AgCrTeF2 (P4/mmm), magnetic configuration: parallel
functional: WC
magnetic moment: 0.66 Bohr magnetons per atom

SrCuMnGe2 (F222), F222 ordered phase
functional: DFT-r2SCAN
remark: not the ground state
magnetic moment: 0.80 Bohr magnetons per atom

Ru3Co3Pt2Ni2 (P4mm)
functional: DFT-PBEsol
magnetic moment: 0.35 Bohr magnetons per atom

1T-VTe2 (P-3m1), -1.5% isotropic strain within the (0001) plane
functional: LDA+SOC
magnetic moment: 0.12 Bohr magnetons per atom